Calculated properties

* (101) surface of α-cristobalite SiO2 with 4.9 Q³ silanols/nm², band of the bend of CH bonded to two C and Ru (mixed with the C-C stretch of CH bonded to two C and Ru; the 4th highest in wavenumber of 5 such; 2 modes per cell) at the reacting site before the step O-Ru(C5H5)* + H2O + H2O → O-Ru(OH)* + CpH + H2O (earlier: RuCp2 binds at O-H and loses Cp as CpH), cell area 1.6 nm²: r2SCAN+rVV10 (remark: such values missed their lab check in r2SCAN+rVV10) harmonic wavenumber of the band's lowest mode 989 cm-1, harmonic wavenumber of the band's highest mode 1011 cm-1